{"compound": "Ir3Te4Se2", "space_group": "C2/m", "method": "r2SCAN", "perceptual lightness L*": 75, "a* value": 0.00, "colour coordinate b*": -2, "CIELAB chroma C*": 2}
{"compound": "Sc3Ni20P6", "space_group": "Fm-3m", "method": "r2SCAN", "perceptual lightness L*": 77, "a* value": 0.00, "colour coordinate b*": 0.00, "CIELAB chroma C*": 0.00}
{"compound": "YRh4CuSn2", "space_group": "R-3m", "method": "r2SCAN", "perceptual lightness L*": 76, "a* value": -2, "colour coordinate b*": 3, "CIELAB chroma C*": 3}
{"compound": "Sr2Ag5Al5", "space_group": "Amm2", "method": "r2SCAN", "perceptual lightness L*": 82, "a* value": -1, "colour coordinate b*": 1, "CIELAB chroma C*": 2}